We ran HSE06 on a vacancy on the Si sublattice (V_Si) in alpha-quartz silica (charge -3, spin 1/2, about C1 symmetry, nucleus: Si with 4 O at 1.61 to 1.62 Å, part of the defect, 3.88 Å from the atom with the most spin) (remark: HSE06, which gave the structure, may spread the hole too far; the isotropic part lacks core polarization) and found that its weakest principal silicon-29 hyperfine coupling is 0.21 MHz, its ²⁹Si A-tensor principal component of second-largest magnitude is 0.29 MHz and its silicon-29 hyperfine interaction along the principal axis of strongest coupling is -0.42 MHz. We ran HSE06 on a Fe-on-Si substitution (Fe_Si) in sinoite (disilicon dinitride oxide) (charge -1, spin 5/2, about C1 symmetry, nucleus: Si with 1 O at 1.63 Å and 3 N at 1.67 to 1.74 Å, 2.99 Å from the atom with the most spin) (remark: the isotropic part lacks core polarization) and found that its weakest principal silicon-29 hyperfine coupling is -1.87 MHz, its ²⁹Si A-tensor principal component of second-largest magnitude is -2.28 MHz and its silicon-29 hyperfine interaction along the principal axis of strongest coupling is -3.66 MHz. When Fe at an interstitial site (Feᵢ) in silicon (charge +1, spin 3/2, about C3v symmetry, nucleus: Si with 4 Si at 2.33 to 2.35 Å, 4.8 Å from the atom with the most spin) is calculated with HSE06 (remark: the isotropic part lacks core polarization), the weakest principal silicon-29 hyperfine coupling is -4.73 MHz, the ²⁹Si A-tensor principal component of second-largest magnitude is -4.73 MHz and the silicon-29 hyperfine interaction along the principal axis of strongest coupling is -8.13 MHz. We ran HSE06 on a vacancy–vacancy defect pair (V_N–V_Si) in beta-silicon nitride (charge +1, spin 1, on the N site with 3 Si at a mean 1.73 Å, about C1 symmetry, nucleus: Si with 4 N at 1.70 to 1.75 Å, 1.7 Å from the atom with the most spin) (remark: the isotropic part lacks core polarization) and found that its weakest principal silicon-29 hyperfine coupling is 12.0 MHz, its ²⁹Si A-tensor principal component of second-largest magnitude is 14.4 MHz and its silicon-29 hyperfine interaction along the principal axis of strongest coupling is 15.2 MHz. We ran HSE06 on B on C's site next to interstitial F in 4H-SiC (P63mc) (4H polytype, charge +1, spin 1/2, on the quasi-cubic site of C, about Cs symmetry, nucleus: Si with 3 C at 1.84 to 1.87 Å and 1 B at 2.08 Å, 2.08 Å from the atom with the most spin) (remark: the isotropic part lacks core polarization) and found that its weakest principal silicon-29 hyperfine coupling is -1.67 MHz, its ²⁹Si A-tensor principal component of second-largest magnitude is -3.03 MHz and its silicon-29 hyperfine interaction along the principal axis of strongest coupling is -91.9 MHz.